Simulation summary

At the HSE06 ΔSCF on r2SCAN+rVV10 geometries level, an As atom (in a molecule with no bond to the surface; bonded to 3 C) of intact adsorbed AsEt3 on SiO<sub>2</sub>(101) (α-cristobalite, single SiOH: 4.9 nm⁻²) (coverage 0.61 per nm²) (remark: its lab check passed, but had no case like this; its calibration, in a metal, may not carry over) shows an As 3d5/2 BE (vs. E<sub>vac</sub> of the adsorbate-free surface, one-point calibration to experiment) of 47.32 eV.
At the PBEsol ΔSCF on r2SCAN+rVV10 geometries level, an As atom (bonded to 3 Pt of the surface) of reacted AsH3 (split into As (on Pt) and 3 × H (on Pt)) on Pt(111) (clean surface) (coverage 0.94 per nm²) (remark: its lab check passed, but had no case like this; its calibration, in a metal, may not carry over; other products may be lower) shows an As 3d5/2 binding energy (referenced to the Fermi level, calibrated to one measured line) of 41.12 eV.